Computed values

Crystal & Space group & System & Functional & Third-order force as a percentage of the second-order force for classical thermal displacements & Percentage contribution of four-phonon processes to the scattering of heat-carrying phonons & Coherences' conductivity κ$_C$ as a percentage of total lattice thermal conductivity \\
\hline
Zn$_2$InCr$_3$S$_8$ & R$\bar{3}$m, #166 & at T = 600 K & r²SCAN & 24 & 10 & 6 \\
Mg$_2$Al$_3$TiS$_8$ & R$\bar{3}$m, #166 & at T = 300 K & r²SCAN & 18 & 4 & 6 \\
MgNb4O10 & P1 & at 600 K & r²SCAN & 21 & 8 & 22 \\
iron oxyfluoride & Pnma, #62 & at T = 300 K & r2SCAN+U & 17 & 8 & 6 \\
TaNbO$_5$ & Cc, #9 & at T = 600 K & r²SCAN & 19 & 18 & 45 \\
SrMo2O4(AsO4)2 & P21/c & at 600 K & r²SCAN & 20 & 20 & 51 \\
zinc chromate & Cmcm, #63 & at T = 600 K & r²SCAN & 19 & 16 & 21 \\
niobium oxide dibromide & C2, #5 & at T = 600 K & r2SCAN+rVV10 & 25 & 22 & 6 \\
CuRhAsO$_6$ & P$\bar{3}$1c, #163 & at T = 300 K & r²SCAN & 13 & 8 & 6 \\
Mn$_5$O$_8$ & C2/m, #12 & at T = 600 K & r2SCAN+U & 19 & 10 & 8 \\
scheelite-type zirconium germanate & - & at T = 300 K & r²SCAN & 12 & 2 & 3 \\
BiGaAlSe$_4$ & P4/nnc, #126 & at T = 300 K & r2SCAN+rVV10 & 17 & 6 & 4 \\